{"formula": "amorphous InGaZnO4", "case": "O atom (bonded to 1 In, 1 Ga and 1 Zn at 1.83 to 2.17 Å) (the higher in coupling of 2 such), defect-free, quenched sample 4", "xc": "DFT-r2SCAN", "remark": "such values missed their lab check; a learned potential made the glass", "NQCC C_Q for ¹⁷O [MHz]": 5.40, "asymmetry parameter η of the electric field gradient tensor": 0.24}